Calculated properties

Q: What does r2SCAN meta-GGA give for trigonal La4Ti3O12 in P-3?
A: The formation enthalpy is -3.6 eV atom⁻¹.